DFT results

Compound, Functional, Remark, n-type Schottky barrier height [eV], p-type Schottky barrier height [eV]
"I4/mmm Sr4As2O (001) with an I41/amd Sn (100) overlayer, lattice match 2", r2SCAN+rVV10 with HSE06 band edges, this method failed a lab check: a barrier's change between two metals on one substrate, 0.443, 1.30
"P4/mmm TiAlN2(001) [rock salt (100)] on Fm-3m MgO(100), fit 2", r2SCAN+rVV10 with HSE06 band edges, this method failed a lab check: a barrier's change between two metals on one substrate, 2.00, 4.70
Cmcm Gd3NbO7 (010) with a Fm-3m Al (111) overlayer, r2SCAN+rVV10 with HSE06 band edges, this method failed a lab check: a barrier's change between two metals on one substrate; 4f levels left out, 0.772, 3.49
Pm-3m KHgF3 (100) with a Fm-3m Al (100) overlayer, r2SCAN+rVV10 with HSE06 band edges, this method failed a lab check: a barrier's change between two metals on one substrate, -0.417, 2.58
P63/mmc Dy(10-11) on Pm-3m KHgF3(110), r2SCAN+rVV10 with HSE06 band edges, this method failed a lab check: a barrier's change between two metals on one substrate; 4f levels left out, -0.0256, 2.19
"Fm-3m K2S (111) with a Pm-3m RuAl (110) overlayer, lattice match 3", r2SCAN+rVV10 with HSE06 band edges, this method failed a lab check: a barrier's change between two metals on one substrate, 1.81, 1.54
P-3m1 CaCd2P2 (10-11) with a Pnma IrSi (010) overlayer, r2SCAN+rVV10 with HSE06 band edges, this method failed a lab check: a barrier's change between two metals on one substrate, 0.648, 0.970
Fd-3m ZnAl2O4 (110) with a P42/mnm IrO2 (100) overlayer, r2SCAN+rVV10 with HSE06 band edges, this method failed a lab check: a barrier's change between two metals on one substrate, 3.87, 2.17
Fm-3m HfO2 (110) with a Fm-3m ZrB12 (110) overlayer, r2SCAN+rVV10 with HSE06 band edges, this method failed a lab check: a barrier's change between two metals on one substrate, 1.54, 3.89
I4/mcm SrS2 (001) with a Pm-3m YZn (111) overlayer, r2SCAN+rVV10 with HSE06 band edges, this method failed a lab check: a barrier's change between two metals on one substrate, 1.01, 1.37
PtGa2/InGaP2 (001) Schottky contact, r2SCAN with HSE06 band edges, this method failed a lab check: a barrier's change between two contacts on one III–V crystal; this method failed a lab check: a barrier's change between two nitrides or other such compounds on Si or Ge, 1.04, 0.690
I41/a HfGeO4 (001) with an Im-3m Ta (100) overlayer, r2SCAN+rVV10 with HSE06 band edges, this method failed a lab check: a barrier's change between two metals on one substrate, 0.882, 5.36